First-principles data

| Crystal | Symmetry | Functional | Remark | Result |
|---|---|---|---|---|
| HZO (HfZrO₄) | P4/nbm | DFT (r2SCAN) | - | electron mass m* in the basal (ab) plane 0.97 mₑ; conduction-band effective mass along c 0.81 mₑ |
| Mo4Ir5Zn | P4/mmm | DFT (r2SCAN) | - | ρλ product along the least favorable axis 15.0 ×10⁻¹⁶ Ω m² |
| Ca2AcUO6 | R3 | r2SCAN+U | - | net magnetic moment μ 0.10 μB per atom |
| K4CaCl6 | R-3c | r2SCAN+rVV10 | - | average Bader charge of K 0.86 e; average Bader charge of Ca 1.56 e; average Bader charge of Cl -0.84 e |
| P2 Se6 Ti1 | R3 | hybrid DFT (HSE06) | - | calculated E_g 1.94 eV |
| F6 Mo1 Sc1 | Fm3̄m | GW (G₀W₀@r2SCAN) | - | calculated E_g 5.71 eV |
| Ca2 Cu1 O6 Ta1 | P2₁/m | DFT (r2SCAN) | - | d_NN(Cu–O) 1.85 Å; d_NN(Ta–O) 1.95 Å; d_NN(Ca–O) 2.31 Å |
| La3 Sb1 Si1 | Cmmm | r2SCAN+rVV10 | - | electric field gradient V_zz at Si -1.38 ×10²¹ V/m²; asymmetry parameter η of the Si EFG tensor 0.16; electric field gradient V_zz at Sb -7.70 ×10²¹ V/m²; asymmetry parameter η of the Sb EFG tensor 0.11; Sb quadrupolar coupling constant C_Q (absolute value) 101 MHz; maximum antimony nuclear quadrupole resonance (NQR) frequency 30.3 MHz |
| Al1 Cr1 | P4/nmm | DFT (r2SCAN) | With all its spins parallel, the crystal lies 138 meV per spin above this order in r2SCAN, which is far less than in the model. So its spins don't follow the model, and none of these values can be relied on | mean local plus induced spin moment per Cr atom 2.01 μB |
| C8H20N2O2S | C2/c | r2SCAN+rVV10 | - | average QTAIM atomic volume of C 8.5 Å3; average QTAIM atomic volume of H 6.7 Å3; average QTAIM atomic volume of O 18.7 Å3; average QTAIM atomic volume of N 13.7 Å3; average QTAIM atomic volume of S 4.3 Å3 |
| Rb2AsHCl6 | Cm | r2SCAN+rVV10 | - | As quadrupolar coupling constant C_Q (absolute value) 48.5 MHz; maximum arsenic nuclear quadrupole resonance (NQR) frequency 24.4 MHz; electric field gradient V_zz at H 0.67 ×10²¹ V/m²; asymmetry parameter η of the H EFG tensor 0.00; H quadrupolar coupling constant C_Q (absolute value) 0.046 MHz; maximum hydrogen nuclear quadrupole resonance (NQR) frequency 0.035 MHz |
| In9 Mg1 Y2 | P4/mmm | DFT (r2SCAN) | - | PDOS(E_F) of yttrium 4d orbitals per eV per atom of Y 0.53; PDOS(E_F) of indium 5s orbitals per eV per atom of In 0.13; PDOS(E_F) of indium 5p orbitals per eV per atom of In 0.29 |
| La6 Mg2 N1 O1 | Fm3̄m | r2SCAN+rVV10 | - | DOS at E_F 0.78 per eV per atom |
| Mg3 Zr5 | Pmm2 | DFT (r2SCAN) | - | bare conduction-electron plasma energy E_p 2.11 eV; unscreened plasma energy (minimum over polarisation directions) 1.30 eV; lowest plasmon frequency 14.72 eV; −ε′/ε″ (633 nm) 0.29; α_s (opaque sample) 37 %; VLT (10 nm film) 21 % |
| rhombohedral B₁₃N₂ | - | hybrid DFT (HSE06) | - | calculated E_g 0.00 eV |
| Fe1 Li1 O6 Sr3 | R3̄c | hybrid DFT (HSE06) | - | calculated smallest direct band-gap energy E_g,dir 2.81 eV |
| Ir1 Mg6 Rh2 | P3̄m1 | DFT (r2SCAN) | - | electric field gradient V_zz at Rh -1.66 ×10²¹ V/m²; asymmetry parameter η of the Rh EFG tensor 0.00 |
| Al1 Rh2 Sc2 | Immm | DFT (r2SCAN) | - | d_NN(Rh–Al) 2.49 Å; d_NN(Sc–Rh) 2.74 Å |
| Cu1 Dy2 Ge4 O12 | P1̄ | r2SCAN+U | - | Cu site magnetic moment without 4f moments 0.74 μB |
| Bi1 In2 Sb1 Te4 | P2/m | r2SCAN+rVV10 | - | d_NN(Sb–Te) 3.12 Å; d_NN(Bi–Te) 3.16 Å; d_NN(In–Te) 3.19 Å |
| Mn4Se3S2 | C2/m | DFT (r2SCAN) | - | relative change in magnetic moment per unit volumetric strain, (dM/M)/(dV/V) 0.24; modulus of hydrostatic compression 56.2 GPa |
| Ge1 Pt3 Si4 Y2 | P4̄m2 | DFT (r2SCAN) | - | average Bader charge of Y 1.78 e; average Bader charge of Pt -2.10 e; average Bader charge of Ge -0.34 e; average Bader charge of Si 0.77 e |
| Co3 Si5 Zr2 | Ibam | DFT (r2SCAN) | - | d_NN(Co–Si) 2.16 Å; d_NN(Zr–Si) 2.71 Å |
| rubidium tetrachlorogallate (RbGaCl₄) | Pnma | r2SCAN+rVV10 | - | d_NN(Ga–Cl) 2.17 Å; d_NN(Rb–Cl) 3.30 Å |